Calculated properties

[r2SCAN+rVV10] Zr₂VFe₃ (space group R3̄m), at 16 GPa (remark: doubtful): volume = 13.7 Å³ per atom
[GGA-PBEsol] Sn₂Si₃C₃ (space group Pm): elastic Debye temperature = 455.0 K
[PET-OMat-S (machine-learned potential)] monoclinic ZnMoO₄, -4.5% biaxial strain in the (100) plane, other dimensions held: lowest optical phonon at the zone centre (negative if imaginary) = 119.4 cm⁻¹
[MACE-MPA-0+D3(BJ) (machine-learned potential)] Ca₆S₅ (space group C2/m): shear modulus (Hill average) = 36.04 GPa, Young's modulus (Hill average) = 87.22 GPa, Poisson's ratio (Hill average) = 0.210, longitudinal speed of sound in a polycrystal = 6.267 km/s, transverse speed of sound in a polycrystal = 3.797 km/s, elastic Debye temperature = 431.9 K
[r2SCAN meta-GGA] ordered Cs₀.₅Li₀.₅I (space group P4/nmm): lattice constant a = 5.622 Å, lattice constant c = 10.65 Å, density = 3.882 g/cm³, mean distance to the nearest neighbour = 3.063 Å, shortest distance from Li to its first shell of neighbours = 2.715 Å, longest distance from Li to its first shell of neighbours = 2.960 Å
[SevenNet-l3i5 (machine-learned potential)] ordered PbSi₀.₅Ge₁.₅ (space group Imm2): shear modulus (Hill average) = 10.93 GPa, Young's modulus (Hill average) = 30.57 GPa, Poisson's ratio (Hill average) = 0.399, longitudinal speed of sound in a polycrystal = 3.209 km/s, transverse speed of sound in a polycrystal = 1.318 km/s, elastic Debye temperature = 144.5 K
[GGA-PBEsol] fluorite-type SrCl2 (space group Fm-3m): lattice constant a = 6.906 Å, density = 3.196 g/cm³, mean distance to the nearest neighbour = 2.990 Å, mean distance from Sr to its 8 nearest neighbours = 2.990 Å [observed: a = 6.98 Å (C1 (fluorite or antifluorite type)), density 3.052 g/cm³ (fluorite, 300 K, X-ray density)]
[r2SCAN meta-GGA] Li₃PO₄ (space group I4̄2m): computed smallest direct gap = 7.391 eV [observed: Li3PO4 (γ, Pnma): band gap 8.0 eV (single crystal)]
[r2SCAN meta-GGA] Al₂Se₃ (space group Cc), +2% biaxial strain in the (001) plane: lattice constant a = 12.05 Å, lattice constant b = 6.912 Å, lattice constant c = 7.386 Å, density = 3.689 g/cm³, mean distance to the nearest neighbour = 2.366 Å, shortest distance from Al to its first shell of neighbours = 2.321 Å [observed: unstrained Al2Se3 (monoclinic, Cc): density 3.91 g/cm³]
[rVV10] O1-NiO₂, +1.6% uniaxial strain along [1-100], other dimensions held (remark: doubtful: it relaxed to a cell whose proportions differ from the given one's by over 8%): energy relative to the unstrained cell = 2.426 meV/atom, uniaxial stress, positive in tension = 5.183 GPa
[r2SCAN0] alpha-GeTe (space group R3m), -1.6% biaxial strain in the (10-10) plane: computed band gap = 1.20 eV [observed: unstrained GeTe (R3m): optical gap 0.5 eV]
[GGA-PBEsol] Sr₃Lu₂O₅Te (space group P4/mmm): volume = 18.5 Å³ per atom
[r2SCAN meta-GGA] ordered Sn₀.₁₂₅Si₀.₈₇₅ (space group Pmm2), at 0.5 GPa: lattice constant a = 3.930 Å, lattice constant b = 7.877 Å, lattice constant c = 5.568 Å, density = 3.038 g/cm³, mean distance to the nearest neighbour = 2.377 Å, shortest distance from Sn to its first shell of neighbours = 2.534 Å
[r2SCAN meta-GGA] MgWS₄ (space group C2/c) (remark: doubtful): hole mass (harmonic mean over directions) = 0.445 m_e
[DFT-LDA] Hf₄AlPb (space group I422): volume = 20.6 Å³ per atom
[r2SCAN meta-GGA] ordered HgSe₀.₈Te₀.₂ (space group R3m), on the lattice of Cd5Se4Te: lowest optical phonon at the zone centre (negative if imaginary) = 13.33 cm⁻¹
[DFT-LDA] Ta₈Co₂SiGe (space group P422): density of states within about 0.4 eV of the Fermi level = 0.821 states/eV per atom, energy of mixing from Ta4CoSi and Ta4CoGe in the I422 structure = -2.613 meV/atom
[DFT-LDA] BeMgSe2 (space group P-4m2): static dielectric constant = 8.0
[r2SCAN meta-GGA] Cr₆AlGe (space group Pm3̄), on the lattice of Mo6AlGe (remark: without LO-TO splitting): highest zone-center phonon frequency = 340 cm⁻¹
[mBEEF] MgAgAs-type TiPtGe: volume = 17.2 Å³ per atom
[TM] CsKPtH₂ (space group R3m): computed smallest direct gap = 2.261 eV
[evGW@r2SCAN] ordered As₂Se₁.₅Te₁.₅ (space group Cm): computed band gap = 0.73 eV [observed: As2Se1.5Te1.5 (alloy, amorphous): optical gap 0.94 eV (optical absorption edge)]
[HSE06 hybrid DFT] BeZn3SeTeS2 (space group Pmm2): volume = 21.2 Å³ per atom
[r2SCAN meta-GGA] BePbZnCdS₄ (space group I4̄) (remark: doubtful: the cell and its end members may not have kept one structure): energy of mixing from BePbZn2S4 and BePbCd2S4 in the I-42m structure = -8.005 meV/atom
[M06-SX] Pt₂CuAl (space group P4/mmm): density of states within about 0.2 eV of the Fermi level = 0.147 states/eV per atom
[r2SCAN meta-GGA] Mg₂CoO₃ (space group P3̄m1): computed band gap = 0.90 eV
[PET-OMAD-S (machine-learned potential)] Si4GeSn3 (space group R3m): lowest optical phonon at the zone centre (negative if imaginary) = 26.04 cm⁻¹
[HSE06 hybrid DFT] HfPdPb (space group F4̄3m): computed band gap = 0.46 eV
[PET-OMAD-S (machine-learned potential)] Nb3Ru (space group Fm-3m): energy relative to the P4/mmm structure = -12.60 meV/atom
[SCAN] CaGeN (space group P4/nmm): density of states within about 0.2 eV of the Fermi level = 0.164 states/eV per atom
[rVV10] W2SnS3Se3 (space group Cm) (remark: without LO-TO splitting): highest zone-center phonon frequency = 353 cm⁻¹
[PET-OMat-S (machine-learned potential)] Nb₂V₂Au₃ (space group P3m1) (remark: not the ground state): bulk modulus = 154 GPa